| Formula | Symmetry | Case | Theory | Remark | Result |
|---|---|---|---|---|---|
| ScAl7N8 | Cm | Ca on Al's site, an ordered alloy, on the 2a site with 4 N neighbours at a mean 1.91 Å, with the pure elements as reservoirs | rev-vdW-DF2 with HSE06 band edges | not converged with the cell's size; not checked against measurements | formation energy ΔEf with the Fermi level at the center of the bandgap 2.25 eV; thermodynamically stable charge state at EF = E_VBM + Eg/2 -1 e |
| luzonite Ga3AlAs4 | P-43m, cubic | I_{As} center, ordered alloy, chemical potentials referenced to the elemental phases | HSE | not checked against measurements | formation energy ΔEf with the Fermi level at the center of the bandgap 1.82 eV; thermodynamically stable charge state at EF = E_VBM + Eg/2 2 e; defect formation energy at the valence band maximum (q = +2) 0.15 eV; defect formation energy at the valence band maximum (q = 0) 3.04 eV |
| InAlP2 | P-4m2, tetragonal | N_{P} center, each chemical potential set to the energy per atom of the pure element | r2SCAN with HSE06 band edges | not checked against measurements | formation energy ΔEf with the Fermi level at the center of the bandgap 0.66 eV; thermodynamically stable charge state at EF = E_VBM + Eg/2 0.00 e |
| rhombohedral Bi$_{2}$Se$_{3}$ | - | aluminum atom occupying a bismuth lattice site, with the pure elements as reservoirs | rev-vdW-DF2 with HSE06 band edges | not checked against measurements | formation energy ΔEf with the Fermi level at the center of the bandgap -0.82 eV; thermodynamically stable charge state at EF = E_VBM + Eg/2 0.00 e |
| cubic perovskite STO | - | Ca_{Ti} center, each chemical potential set to the energy per atom of the pure element | rev-vdW-DF2 with HSE06 band edges | not checked against measurements | formation energy ΔEf with the Fermi level at the center of the bandgap 4.40 eV; thermodynamically stable charge state at EF = E_VBM + Eg/2 -2 e |
| MgZn3Se4 | P-43m, cubic | Ru_{Mg} center, ordered alloy, chemical potentials referenced to the elemental phases | rev-vdW-DF2 with HSE06 band edges | not checked against measurements | formation energy ΔEf with the Fermi level at the center of the bandgap 4.59 eV; thermodynamically stable charge state at EF = E_VBM + Eg/2 1 e |
| Al2SbAs | P-4m2, tetragonal | Sr_{Al} center, ordered alloy, chemical potentials referenced to the elemental phases | rev-vdW-DF2 with HSE06 band edges | not converged with the cell's size; not checked against measurements | formation energy ΔEf with the Fermi level at the center of the bandgap 0.83 eV; thermodynamically stable charge state at EF = E_VBM + Eg/2 -1 e |
| wurtzite CdS | P63mc | Sc on Cd's site, with the pure elements as reservoirs | r2SCAN+rVV10 with HSE06 band edges | not checked against measurements | formation energy ΔEf with the Fermi level at the center of the bandgap -3.12 eV; thermodynamically stable charge state at EF = E_VBM + Eg/2 1 e |
| α-aluminium fluoride | - | Ag_{i} center, each chemical potential set to the energy per atom of the pure element | r2SCAN with HSE06 band edges | a lower state may be missing; not checked against measurements | formation energy ΔEf with the Fermi level at the center of the bandgap 2.42 eV; thermodynamically stable charge state at EF = E_VBM + Eg/2 1 e |
| C-type dysprosia | - | Li_{Dy} center, site 8a, first shell 6 × O at 2.28 Å on average, μi = μi(elemental) | r2SCAN with HSE06 band edges | the guest's 4f shell is frozen; not checked against measurements | formation energy ΔEf with the Fermi level at the center of the bandgap 6.48 eV; thermodynamically stable charge state at EF = E_VBM + Eg/2 -2 e |
| rock salt lead(II) sulfide | - | Cd_{Pb} center, each chemical potential set to the energy per atom of the pure element | HSE | not checked against measurements | formation energy ΔEf with the Fermi level at the center of the bandgap 0.01 eV; thermodynamically stable charge state at EF = E_VBM + Eg/2 0.00 e; defect formation energy at the valence band maximum (q = 0) 0.01 eV |
| tetragonal perovskite BTO | - | Cd_{Ti} center, each chemical potential set to the energy per atom of the pure element | rev-vdW-DF2 with HSE06 band edges | the perfect host is probably unstable at 0 K; not checked against measurements | formation energy ΔEf with the Fermi level at the center of the bandgap 7.46 eV; thermodynamically stable charge state at EF = E_VBM + Eg/2 -2 e |